Calculated properties

Compound	Space group	System	Theory	Remark	Result
clean InP(110) surface	-	surface In atom (bonded to 3 P, and to N of the adsorbate; 0.5 Å below the adsorbate-free surface's top heavy atom) beside intact adsorbed NH3, adsorption density 0.68 nm⁻²	r2SCAN on r2SCAN+rVV10 geometries	-	Bader charge of In (ground state) 1.00 e; Bader charge of In (with the core hole, counting its charge) 1.16 e
(101)-oriented α-cristobalite SiO2 with a single-silanol surface concentration of 4.9 × 10¹⁴ cm⁻²	-	In atom (in CH5InN; bonded to N and C, and to 2 O of the surface) of the adsorbed product of the step O-InMe2* + NH3 → O-InMe(NH2)* + CH4 (earlier: InMe3 binds at O-H and loses Me as CH4), adsorption density 0.61 nm⁻²	r2SCAN on r2SCAN+rVV10 geometries	the product may have lower forms	Bader charge of In (ground state) 1.56 e; Bader charge of In (with the core hole, counting its charge) 1.99 e; adsorbate's gain of Bader electrons with the core hole (which overstates the charge transfer) 0.23
cubic CdTe	-	(As_Te + In_Cd) complex, charge 0, atom: In with 1 As at 2.59 Å and 3 Te at 2.87 Å, part of the defect	r2SCAN meta-GGA	-	Bader charge of In (ground state) 0.81 e
surface-hydroxylated bixbyite-structured In2O3(111) bearing 3.4 bridge-bonded OH per nm²	-	surface In atom (bonded to 5 O, and to O of the adsorbate; 1.3 Å below the adsorbate-free surface's top heavy atom) beside reacted acetylacetone (enol) (split into C5H7O2 (on In) and H (on O)), adsorption density 0.56 nm⁻²	r2SCAN on r2SCAN+rVV10 geometries	other products may be lower	Bader charge of In (ground state) 1.94 e; Bader charge of In (with the core hole, counting its charge) 2.38 e
an extra In atom in amorphous Ta50N32O18	-	relaxed from the largest voids, mean over sites	r2SCAN meta-GGA	a learned potential made the glass	Bader charge of In (at the easiest hop's saddle) 0.99 e; Bader volume of In (at the easiest hop's saddle) 16.2 Å³; magnetic moment of In (at the easiest hop's saddle) 0 μB; distance from In to its nearest atom (at the easiest hop's saddle) 2.09 Å
ruthenium silicide (RuSi)	No. 221	vacancy-mediated migration of indium, Ru-site substitutional–vacancy pair, vacancy also on the Ru site	r2SCAN meta-GGA	-	Bader charge of In (in the lowest state) 0.56 e; magnetic moment of In (in the lowest state) 0 μB; relaxation volume (in the lowest state) 5.1 Å³; shortest In-Si distance (in the lowest state) 2.63 Å; shortest In-Ru distance (in the lowest state) 2.83 Å
molybdenum silicide (Mo3Si)	No. 223	vacancy-mediated migration of indium, Mo-site substitutional–vacancy pair, vacancy also on the Mo site	r2SCAN meta-GGA	-	Bader charge of In (in the lowest state) 0.35 e; magnetic moment of In (in the lowest state) 0 μB; relaxation volume (in the lowest state) -0.8 Å³; shortest In-Si distance (in the lowest state) 2.68 Å; shortest In-Mo distance (in the lowest state) 2.87 Å
an extra In atom in amorphous Ta50C25N25	-	relaxed from the largest voids, mean over sites	r2SCAN meta-GGA	a learned potential made the glass	Bader charge of In (at the easiest hop's saddle) 0.28 e; Bader volume of In (at the easiest hop's saddle) 17.9 Å³; magnetic moment of In (at the easiest hop's saddle) 0 μB; distance from In to its nearest atom (at the easiest hop's saddle) 2.26 Å
In substituted at the Zr position in non-crystalline Cu50Zr50	-	average over sites	r2SCAN meta-GGA	a learned potential made the glass	Bader charge of In -0.31 e; Bader volume of In 21.6 Å³; magnetic moment of In 0 μB; distance from In to its nearest atom 2.71 Å
CuAu-I ordered InGaAs2	P-4m2	Be on Ga's site next to a vacancy of As, In and Ga in alternate (001) planes (the real alloy is mostly random), charge +2	r2SCAN meta-GGA	-	Bader charge of In (mean over 2 atoms 4.9 Å from the defect's centre) 0.70 e; Bader charge of Ga (one atom 5.0 Å from the defect's centre) 0.68 e; Bader charge of As (mean over 2 atoms 5.7 Å from the defect's centre) -0.68 e